When the breaking of the germanium–germanium bond in Ge(SiH3)2(OH)-GeH3 (a molecular model of SiGe) by the HF2⁻ ion in water (reactants plus 3 explicit H2O, etchant conc. 1 M, direct non-adduct route) is calculated with PBE0-D3(BJ)/SMD//B3LYP-D4 (remark: this method missed its lab check; ωB97M-V's barriers for Ge and SiGe are far above those from measured etch rates), the log10 of the Eyring rate per bond in s⁻¹ (25 °C, 1 mol/L of etchant) is -10.2. We ran PBE0-D3(BJ)/SMD//B3LYP-D4 on HF-induced splitting of SiH2(GeH3)-GeH3 (SiGe model cluster) at its Si–Ge bond under aqueous conditions (1 M etchant, 6 more waters treated explicitly, associative channel) (remark: this method missed its lab check; the change with temperature is unreliable; rough, as its top isn't a saddle; ωB97M-V's barriers for Ge and SiGe are far above those from measured etch rates) and found that its log10 of the Eyring rate per bond in s⁻¹ (80 °C, 1 mol/L of etchant) is -3.0. When the aqueous cleavage of the Si-Si bond of SiH-Si at a corner of a ten-atom cage cut from silicon and capped with H, as on a (111) face (a cluster model of silicon) by HF with H3O⁺ (microsolvated by 3 additional H2O, c(preassociated etchant) = 1 mol/L, direct path without an adduct) is calculated with LC-ωPBE-D3(BJ)/SMD//B3LYP-D4 (remark: this method missed its lab check; the change with temperature is unreliable), the log10 of the Eyring rate per bond in s⁻¹ (80 °C, 1 mol/L of preassociated etchant) is -14.2. We ran PBE0-D3(BJ)/SMD//B3LYP-D4 on the breaking of the silicon-silicon bond in Si(SiH3)2(OH)-SiH3 (a molecular model of silicon) by the OH⁻ ion in water (no explicit water beyond the model, etchant concentration 1 mol·L⁻¹, associative mechanism) (remark: this method missed its lab check; the change with temperature is unreliable; with so few waters the barrier may be far off) and found that its log10 of the Eyring rate per bond in s⁻¹ (80 °C, 1 mol/L of etchant) is 2.8. When the aqueous cleavage of the Si-Si bond of SiH2(NH2)-SiH3 (a cluster model of silicon-rich nitride) by OH⁻ (1 M etchant, 3 more waters treated explicitly, associative channel) is calculated with DLPNO-CCSD(T)/CBS//B3LYP-D4 plus ωB97M-V/SMD solvation (remark: this method missed its lab check; the change with temperature is unreliable), the log10 of the Eyring rate per bond in s⁻¹ (80 °C, 1 mol/L of etchant) is 5.1. We ran r2SCAN-D4/SMD//B3LYP-D4 on the solution-phase oxidation by HO2⁻ of the Ge–Si linkage in GeH2(SiH3)–SiH3 (a cluster mimicking SiGe, with water as solvent) (microsolvated by 4 additional H2O, c(etchant) = 1 mol/L, oxidation in multiple steps) (remark: this method missed its lab check; the change with temperature is unreliable; ωB97M-V's barriers for Ge and SiGe are far above those from measured etch rates) and found that its log10 of the Eyring rate per bond in s⁻¹ (80 °C, 1 mol/L of etchant) is 4.8. When aqueous HF2⁻-mediated cleavage of Si-O in SiF3-OAl(OH)3⁻, a cluster mimicking Al silicate (1 M etchant, 3 more waters treated explicitly, associative channel) is calculated with PBE0-D3(BJ)/SMD//B3LYP-D4 (remark: this method missed its lab check; the change with temperature is unreliable; continuum solvation is poor at so high a charge; another path, with a much lower barrier, may be taken instead; the metal has fewer neighbors than in many solids, so may react far more easily than its film; the metal may hold too few waters; forms with a further bridge, which can be much lower, were left out), the log10 of the Eyring rate per bond in s⁻¹ (80 °C, 1 mol/L of etchant) is 5.5. When H3PO4-induced splitting of Si(OH)3-OSi(OH)3 (SiO2 model cluster) at its Si–O bond under aqueous conditions (no explicit water beyond the model, etchant concentration 1 mol·L⁻¹, associative mechanism) is calculated with LC-ωPBE-D3(BJ)/SMD//B3LYP-D4 (remark: this method missed its lab check; the change with temperature is unreliable), the log10 of the Eyring rate per bond in s⁻¹ (80 °C, 1 mol/L of etchant) is 0.5 and the log10 of the Eyring rate per bond in s⁻¹ (160 °C, 1 mol/L of etchant) is 0.9. When H3PO4-assisted hydrolysis of the Si–O bond in the SiO2 cluster model Si(OSiH3)2(OH)-OH in aqueous solution (1 M etchant, 3 more waters treated explicitly, associative channel) is calculated with r2SCAN-D4/SMD//B3LYP-D4 (remark: this method missed its lab check; the change with temperature is unreliable), the log10 of the Eyring rate per bond in s⁻¹ (80 °C, 1 mol/L of etchant) is 0.6 and the log10 of the Eyring rate per bond in s⁻¹ (160 °C, 1 mol/L of etchant) is 0.9. When the cleavage of the Al–N bond by aqueous F⁻ in the AlF2(H2O)-NHAl(OH)2(H2O) cluster model of AlN (3 extra explicit H2O, [etchant] = 1 M, incoming ligand coordinates to the metal first) is calculated with r2SCAN-D4/SMD//B3LYP-D4 (remark: this method missed its lab check; the change with temperature is unreliable; the metal has fewer neighbors than in many solids, so may react far more easily than its film; the metal may hold too few waters; ωB97M-V's barriers on metals are below measured ones; forms with a further bridge, which can be much lower, were left out), the log10 of the Eyring rate per bond in s⁻¹ (80 °C, 1 mol/L of etchant) is 5.8. We ran PBE0-D3(BJ)/SMD//B3LYP-D4 on H3PO4-induced splitting of Si(OH)3-OSiH3 (SiO2 model cluster) at its Si–O bond under aqueous conditions (A-type (associative) path, +1 explicit H2O, 1 M etchant) (remark: this method missed its lab check; the change with temperature is unreliable) and found that its log10 of the Eyring rate per bond in s⁻¹ (80 °C, 1 mol/L of etchant) is 0.5 and its log10 of the Eyring rate per bond in s⁻¹ (160 °C, 1 mol/L of etchant) is 0.7. We ran ωB97M-V/SMD//B3LYP-D4 on the aqueous cleavage of the Ga-O bond of Ga(OH)2(H2O)-OZn(OH)(H2O)2 (a cluster model of an oxide of In, Ga, Zn or Sn, such as IGZO or ITO) by acid hydrolysis with H3O⁺ (3 further explicit waters, etchant at 1 mol/L, hydrolysis) (remark: this method missed its lab check; the metal has fewer neighbors than in many solids, so may react far more easily than its film; the metal may hold too few waters; ωB97M-V's barriers on metals are below measured ones; forms with a further bridge, which can be much lower, were left out) and found that its log10 of the Eyring rate per bond in s⁻¹ (25 °C, 1 mol/L of etchant) is 1.1.